a single Si adatom on monolayer MoS2 by transition-state theory on HSE06//r²SCAN+rVV10 with r²SCAN+rVV10's prefactor (remark: the same calculation in r2SCAN+rVV10 missed its lab check on barriers; functionals disagree on its spin) → adatom hop rate per path along the easy diffusion direction at 25 °C 2.4e+08 s⁻¹, adatom hop rate per path along the easy diffusion direction at 100 °C 1.3e+09 s⁻¹, adatom hop rate per path along the easy diffusion direction at 250 °C 9e+09 s⁻¹, adatom hop rate per path along the easy diffusion direction at 400 °C 2.6e+10 s⁻¹
single Ru adatom on W(110) with Ti in a quarter of its top layer by transition-state theory on PBEsol with r²SCAN+rVV10's prefactor (remark: not checked against measurements; the added element's arrangement is assumed) → adatom hop rate per path along the easy diffusion direction at 25 °C 3e-07 s⁻¹, adatom hop rate per path along the easy diffusion direction at 100 °C 0.0019 s⁻¹, adatom hop rate per path along the easy diffusion direction at 250 °C 39 s⁻¹, adatom hop rate per path along the easy diffusion direction at 400 °C 9900 s⁻¹
a single Co adatom on one layer of pseudomorphic Pt on Ru(0001) by transition-state theory on r²SCAN+rVV10 (remark: not checked against measurements; the added element's arrangement is assumed; only a scale, as the barrier is under 3 kT) → adatom hop rate per path along the easy diffusion direction at 100 °C 1.4e+11 s⁻¹, adatom hop rate per path along the easy diffusion direction at 250 °C 3.1e+11 s⁻¹, adatom hop rate per path along the easy diffusion direction at 400 °C 4.8e+11 s⁻¹
single Co adatom on clean tetragonal W₂N(001) (β-Mo₂N structure) by transition-state theory on RPBE with rev-vdW-DF2's prefactor (remark: the same calculation in r2SCAN+rVV10 missed its lab check on barriers; the adatom is metastable, as it's lower once it enters or rearranges the surface; the surface is metastable, as it has a lower form) → adatom hop rate per path along the easy diffusion direction at 25 °C 0.00053 s⁻¹, adatom hop rate per path along the easy diffusion direction at 100 °C 0.81 s⁻¹, adatom hop rate per path along the easy diffusion direction at 250 °C 3400 s⁻¹, adatom hop rate per path along the easy diffusion direction at 400 °C 350000 s⁻¹